Simulation summary

At the rev-vdW-DF2 level, monoclinic W3Te5S (Cm, no. 8) (remark: doubtful: it includes the strain energy of another functional's geometry) shows an E_mix (ref. WS2 and WTe2, both R3m) of 16.96 meV atom⁻¹.